Simulation summary

Formula; System; Functional; Remark; Average length of the bonds undergoing the stretching vibration [Å]
α-cristobalite SiO2(101) with a single-silanol density of 4.9 nm⁻²; "band of the O-H stretch of hydrogen-bonded OH bonded to Si (the higher in wavenumber of 2 such; one mode per cell) at the reacting site after the step O-H* + SiMe3(OEt) → O-SiMe2(OEt)* + CH4, slab model with a cell area of 1.6 nm²"; rev-vdW-DF2; the product may have lower forms; 0.984